Calculated properties

Formula	Symmetry	Case	Functional	Relative energy vs. P63mc ordering [meV atom⁻¹]
WSSe	P-6m2	P-6m2 order with 30% unlike pairs	PET-OMAD-S+D3(BJ) (machine-learned potential)	7.439